DFT results

r²SCAN, against HSE06's band edges gives a substitutional indium impurity at the titanium site in Zr2TiO6 [P42/mnm] a defect's acceptor level, above the valence-band top of 0.33 eV and a defect's deepest level, from the nearer band edge of 0.33 eV.